reaction AlH2(Cp)* → AlH2* + (Cp)* on Al/Cu-terminated θ-CuAl2(101); r2SCAN+rVV10//rev-vdW-DF2 (remark: the same calculation in rev-vdW-DF2 missed its lab check; no saddle was found on the path); energy barrier of the proposed pathway from the adsorbed reactant 0.47 eV; maximum energy along the proposed reaction path, relative to the gas-phase reactant -1.33 eV